Simulation summary

DFT-HSE06 gives ordered MgZn0.5Cd0.5HfO4 in Imm2 a formation enthalpy of -2.7 eV atom⁻¹.
DFT (LDA) gives CLa3Sn in Pm-3m a formation enthalpy of -0.4 eV atom⁻¹.